Y₄Hf₄N₉ (space group Immm, #71) / r2SCAN / formation energy per atom: -1.94 eV per atom
Cs₄Pr₆OsI₁₃ (space group C2/m, #12) / HSE06 (remark: 4f levels left out) / calculated bandgap: 0.42 eV
CuMnS₂ (space group Cm, #8) / r2SCAN / maximum local magnetic moment: 3.66 μB / μ_0M_s: 0.00 T / Fermi-level spin polarization magnitude: 0.00 % / magnetic energy difference ΔE = E_other − E_FM (lowest-energy other order): -25 meV per magnetic atom
K₃NaO (space group Pm3̄m, #221) / HSE06 / calculated bandgap: 0.07 eV